First-principles data

| Compound | Space group | Method | Remark | Magnetization M [μB per atom] |
|---|---|---|---|---|
| DyPdGa | Pnma | r2SCAN | 4f moments left out | 0.00 |
| BaCuSn3 | Cmmm | r2SCAN | - | 0.00 |
| CeIr3Si2 | Imma | r2SCAN | the magnetic order is undecided | 0.14 |
| YAg16Ga8Al7Te32 | I-4 | HSEsol | - | 0.00 |
| Cu3Mg2SbO6 | R-3c | HSE06 | - | 0.00 |
| Ca5Ga2N4 | Cmce | PBEsol | the magnetic order is undecided | 0.06 |
| MoGe2 | Pnma | PBEsol | - | 0.00 |
| Ca2Ga2O2Se3 | P-3m1 | HSE06 | - | 0.00 |